First-principles data

1. N2 interstitial in amorphous In-Ga oxide with a cation ratio of In:Ga = 1:1, at a site beside a void where it rests at charge 0 as an N2 molecule, with N bonded to In at 2.60 Å, and N bonded to Ga at 2.28 Å, Fermi level at the conduction band minimum, against N2 gas: r2SCAN meta-GGA (remark: a learned potential made the glass; not checked against measurements; without dispersion; one site in one model) formation energy (charge 0) 0.49 eV
2. dissociative ionization of gaseous TaCl5(OH2) to TaCl5⁺ + H2O + 2e⁻ by electron impact: ωB97M-V//ωB97X-D3(BJ) (remark: not checked against measurements) thermochemical threshold energy at 0 K 11.04 eV
3. freestanding HfO2 membrane with (101) faces and 8 cation layers, derived from the polar oIII polymorph (Pca2_1), bulk P along [001], H2O surface density of 4 per 36 Å² on each of the two faces: one-shot HSE06 on r2SCAN+rVV10 orbitals and geometries (remark: not checked against measurements; includes the effect of the field from its faces' net charge; it may have no barrier to the lower form; only metastable) excess energy per surface area (mean of both faces, relative to the crystal and free H2O at 0 K) -0.180 J/m², energy relative to the bulk monoclinic (P21/c) phase and free H2O at 0 K 20.6 meV per cation
4. bare W(110), reaction [CHO2]* + HfCp(NMe2)3 → NMe2* + [CHO2]Hf(C5H5)(NMe2)2* (HfCp(NMe2)3 = (cyclopentadienyl)tris(dimethylamido)hafnium) at a full inhibitor layer of HCOOH (bound by HCOOH → CHO2* + ½ H2; 7.4 per nm²), 1.48 nm² cell, gas at 10 Pa: transition-state theory on optB88-vdW//r2SCAN+rVV10 (remark: not checked against measurements; from a constrained structure, not a true saddle; with estimated vibrations) log10 of the rate constant of the reaction from the adsorbed state in s⁻¹ (250 °C) -36.5
5. reaction Ru(EtCp)2* → Ru(cyclo[C(CHCH3)CHCHCHCH])(EtCp)* + H* on Ru(0001) precovered with 0.6 (EtCp) per nm², 1.59 nm² of surface per periodic cell: rev-vdW-DF2 (remark: this method missed its lab check on clean surfaces' barriers; any barrier to entering the layer is left out) energy of the transition state relative to the gas-phase reactant -0.79 eV
6. gaseous NiCl2(AsH3), name: (arsine)dichloronickel: ωB97M-V//ωB97X-D3(BJ) (remark: not checked against measurements; spin-contaminated) vertical ionization energy 9.82 eV
7. splitting of Si(OH)3-Cl at the Si-Cl bond by F⁻ under aqueous conditions, associative pathway, 3 additional explicit waters, etchant concentration 1 mol/L: r2SCAN-D4/SMD//B3LYP-D4 (remark: this method missed its lab check) Gibbs energy of the reactant complex relative to the separated reactants (25 °C) -4.1 kJ/mol, Gibbs energy of the first transition state relative to the separated reactants (Si-F forms, 25 °C) 20.3 kJ/mol, Gibbs energy of the intermediate relative to the separated reactants (adduct, 25 °C) -9.6 kJ/mol, Gibbs energy of the second transition state relative to the separated reactants (Si-Cl breaks, 25 °C) -6.8 kJ/mol, Gibbs energy of the product complex relative to the separated reactants (25 °C) -81.1 kJ/mol
8. amorphous In-Ga oxide (In:Ga = 1:2), O atom (bonded to 1 In and 3 Ga; 3.04 Å from the defect) at an O vacancy holding one H (charge -1; as H on metal; the missing O was bonded to 1 In and 3 Ga; nearest metals In at 2.0 Å, Ga at 2.1 Å, Ga at 2.2 Å, Ga at 2.4 Å and Ga at 3.2 Å): HSE06 on r2SCAN geometries (remark: such values missed their lab check; a learned potential made the glass; metals trap two of the electrons, and in HSE06 such forms are almost never as stable as charge +1; the sign means little, as η is near 1) quadrupole coupling C_Q of ¹⁷O -1.90 MHz
9. gaseous Ti(OMe), name: methoxotitanium: B2GP-PLYP-D3(BJ)//ωB97X-D3(BJ) (remark: not checked against measurements; a ground state's spin is unsure) vertical ionization energy 6.16 eV, adiabatic ionization energy 5.98 eV, vertical electron affinity 0.62 eV, adiabatic electron affinity 0.71 eV
10. bare amorphous Al2O3 substrate, surface Al atom (bonded to 3 O, and to Cl of the adsorbate; 0.2 Å below the adsorbate-free surface's top heavy atom) beside intact adsorbed HfCl4, 0.90 nm⁻² coverage: r2SCAN+rVV10 (remark: one small patch, and a learned potential made the glass; at best metastable, as a reacted form is lower) shortest bond length Al-O 1.68 Å, longest bond length Al-O 1.78 Å, bond length Al-Cl (to the adsorbate) 2.25 Å
11. bare ruthenium(0001) versus amorphous SiO2, OH coverage 4.1 nm⁻², initial uptake of (ethylcyclopentadienyl)(pyrrolyl)ruthenium with no inhibitor, 10 Pa precursor partial pressure: transition-state theory on rev-vdW-DF2//r2SCAN+rVV10 (no better than guessing on published processes) (remark: this method missed its lab check on sticking probabilities; first steps on ideal surfaces, not a film's selectivity; one patch of a glass that a learned potential made; the slab has a lower form; this approach missed its lab check on selectivity; uptake on Ru(0001) may be too high; uptake on SiO2 is rough) log10 of the uptake rate on Ru(0001) over that on SiO2 (250 °C) 5.6, log10 of the uptake rate on Ru(0001) over that on SiO2 (350 °C) 4.8
12. NiSi2(331) slab, CaF2 type, unreconstructed, vicinal of (111), intact Si-Ni-Si terrace layer, lowest-energy edge (PBEsol, midpoint μ), min. CN = 6 at Ni, stoichiometric: RPBE on rescaled PBEsol geometries (remark: not checked against measurements) surface energy 0.99 J/m2
13. substitutional P on Si sites at the (114)[1-10] symmetric tilt grain boundary of C11b-MoSi2, Si substitutional site, 2.0 Å off the boundary plane, 1 solute/0.81 nm²: r2SCAN meta-GGA (remark: not checked against measurements) segregation energy from a substitutional site in bulk MoSi2 (negative if bound) -0.44 eV
14. the aqueous cleavage of the Si-O bond of Si(OSiH3)3-OH (a cluster model of SiO2) by F⁻ with NH4⁺, 3 further explicit waters, etchant at 1 mol/L, its parts already together, associative path: ωB97M-V/SMD//B3LYP-D4 (remark: this method missed its lab check) electronic energy of the reactant complex relative to the separated reactants -49.9 kJ/mol, electronic energy of the first transition state relative to the separated reactants (Si-F forms) -35.6 kJ/mol, electronic energy of the first intermediate relative to the separated reactants (adduct) -56.6 kJ/mol, electronic energy of the second intermediate relative to the separated reactants (adduct) -15.6 kJ/mol, electronic energy of the third transition state relative to the separated reactants (Si-O breaks) -1.9 kJ/mol, electronic energy of the product complex relative to the separated reactants -55.8 kJ/mol
15. AlH3 adspecies on the Al termination of Al3Ti(110): r2SCAN+rVV10//rev-vdW-DF2 (remark: the same calculation in rev-vdW-DF2 missed its lab check) adsorption energy (negative if bound) -2.20 eV, formation energy (against Al(s) and H2(g)) -0.66 eV
16. gaseous V(NMe2)4: PBE0-D3(BJ) V-N distance (centre to ligand) 1.858 Å, intrinsic atomic orbital charge on the central V 1.29 e, Bader charge on the central V 1.95 e
17. low-density amorphous structure of InGaZnO4 at 5.53 grams per cubic centimetre, In atom (bonded to 5 O at 2.03 to 2.15 Å), pristine, quenched model 5: r2SCAN meta-GGA (remark: such values missed their lab check, which had only other elements; a learned potential made the glass) quadrupole coupling C_Q of ¹¹⁵In 325 MHz, field-gradient asymmetry η 0.62
18. amorphous In-Ga-Zn oxide (In:Ga:Zn = 5:1:3), O atom (of a hydroxyl; neighbours Ga at 1.92 Å (which has 4 O), Zn at 2.04 Å (4 O), In at 2.47 Å (6 O); H at 1.002 Å; 1.0 Å from the defect) at interstitial H (charge +1; as a hydroxyl; nearest metals Zn at 2.2 Å, Ga at 2.4 Å, In at 2.5 Å, In at 2.8 Å and In at 2.9 Å): LAK ΔSCF on r2SCAN geometries (remark: a learned potential made the glass; without the cell's charged background, about 0.2 eV higher per unit of positive charge) core-level O 1s binding-energy shift (relative to its element's mean in the defect-free film) 1.58 eV
19. Si self-diffusion along the Σ5 (310)[001] symmetric tilt grain boundary in diamond-cubic Si, charge 0: DD-PBE0 (remark: not checked against measurements; not relaxed in its magnetic state) formation energy of the Si vacancy 2.24 eV
20. gas-phase oxidative addition Ir(C2H4)Cp + CH3OH → IrH(C2H4)(CH3O)Cp: transition-state theory with Eckart tunneling on ωB97M-V//ωB97X-D3(BJ) (remark: this method missed its lab check on rates; overstated, as the saddle lies below the reactants; may be far slower at low pressure) log10 of the reaction probability per collision (100 °C, high-pressure limit) -5.1, log10 of the reaction probability per collision (200 °C, high-pressure limit) -5.2, log10 of the reaction probability per collision (300 °C, high-pressure limit) -5.2, log10 of the reaction probability per collision (400 °C, high-pressure limit) -5.3
21. Cu (space group Fm-3m), B-N pair (interstitial B and interstitial N), 108-site supercell, 1.44 Å apart, sharing 2 host neighbours, B beside 6 Cu, N beside 6 Cu: PBEsol on rescaled r2SCAN geometries (remark: not checked against measurements; the lone B has another site of nearly the same energy) binding energy (positive if they attract) 0.268 eV
22. In-Ga-Zn oxide (amorphous, 2:1:1 metal atomic ratio), O atom (bonded to 1 In, 1 Ga and 1 Zn at 1.82 to 2.10 Å), pristine, quenched model 5: HSE06 on r2SCAN geometries (remark: such values missed their lab check; a learned potential made the glass) quadrupole coupling C_Q of ¹⁷O 3.87 MHz
23. a Si dangling bond (backed by three N) with As in place of the Si near the interface of SiO2 on Si3N4, 2.0 Å into the amorphous Si3N4 from interface 1: HSE06 hybrid DFT (remark: one site in one model; one charge is only metastable; the glass itself may hold the carrier; this method missed its lab check) transition level above valence band of amorphous Si3N4 (0/-1) 4.61 eV
24. polar Pca2₁ HfO2 with cation-site fractions of 6.25% Ca and 6.25% Mo, zero stress, one Hf28Ca2Mo2O64 special quasirandom structure (SQS): HSE06 hybrid DFT (remark: not checked against measurements) lattice constant a 5.263 Å, lattice constant b 5.044 Å, lattice constant c 5.075 Å
25. gaseous RuH2(CO)4, name: tetracarbonyldihydridoruthenium: ωB97X-D3(BJ) Hirshfeld charge on the Ru atom 0.19 e, Hirshfeld charge on each H atom -0.08 e, least positive Hirshfeld charge on one carbonyl ligand -0.02 e, most positive Hirshfeld charge on one carbonyl ligand 0.00 e
26. solution-phase equilibrium CHN4⁻ + [Zn(H2O)6]²⁺ ⇌ [Zn(CHN4)(H2O)5]⁺ + H2O (solvent: water), ligand, in any protonation state: tetrazolate: ωB97M-V/C-PCM//B3LYP-D4 with no outer waters (remark: the same calculation in ωB97M-V/SMD missed its lab check) log10 of the binding constant at 25 °C 6.8
27. fragmentation of adsorbed Al(C2H5)3F into Al(C2H5)2F and C2H5 adspecies on Al-terminated Al3Ta(110): harmonic transition-state theory on RPBE//rev-vdW-DF2 log10 of the forward rate constant in s⁻¹ (200 °C) 7.6, log10 of the forward rate constant in s⁻¹ (300 °C) 8.6, log10 of the forward rate constant in s⁻¹ (400 °C) 9.3, log10 of the backward rate constant in s⁻¹ (300 °C, per site at unit coverages) 6.8
28. aqueous [Si(C2O4)2(OH)2]²⁻, octahedral, singlet, ligand bound by 4 carboxyl O; ligand, in any protonation state: oxalate: ωB97M-V/SMD//B3LYP-D4 with 12 explicit outer waters total intrinsic atomic orbital charge on the outer waters -0.42 e
29. Ti (space group P6_3/mmc, hexagonal), close-packed ledges of alternating A and B character on the (0001) surface plane, non-reconstructed (01-14) vicinal with single-height steps separating terraces of width 5.0 Å, per-step average over the alternating pair: DFT (PBEsol) (remark: the same calculation in r2SCAN+rVV10 missed its lab check) step formation energy per period 273 meV, step formation energy per length 94.0 meV/Å
30. TaSi2 (space group P6_222, hexagonal), Cu dissolved, rich limits from the elemental reference phases or the onset of spontaneous vacancy formation, neglecting secondary compound phases: PBEsol on r2SCAN geometries (remark: the same calculation in r2SCAN missed its lab check; this route is in doubt) equilibrium activation energy of diffusion by Ta vacancies, from its most stable site (Ta-rich) 11.61 eV, equilibrium activation energy of diffusion by Ta vacancies, from its most stable site (Si-rich) 7.25 eV
31. tetragonal rutile SnO2, Zn dopant on a Sn site (Zn_Sn), charge state -2: r2SCAN meta-GGA displacement of Zn from the lattice site 0.00 Å
32. Cu at the coincidence interface of Mo(110) with Ti-terminated TiN(111), one solute atom per 0.98 nm², matched at 14:13 surface cells, rotated by 0.8°, TiN strained by 0.2% and -2.7%: RPBE (remark: not checked against measurements; an idealized interface, with no sites tried inside the TiN) segregation energy from a substitutional site in bulk Mo (negative if bound) (most stable site) -0.35 eV